Simulation summary

crystal	system	method	mean Born effective charge of Ga, ⊥ c [e]	average Born effective charge of Ga along the c axis [e]	mean Born effective charge of Sr, ⊥ c [e]	average Born effective charge of Sr along the c axis [e]	mean Born effective charge of Ti, ⊥ c [e]	average Born effective charge of Ti along the c axis [e]
GaN (wurtzite), Sr content 25% and Ti content 25% of cation sites	no applied stress, one SQS realization with cell contents Ga24Sr12Ti12N48	r²SCAN+rVV10	2.83	2.90	2.38	2.46	3.53	3.49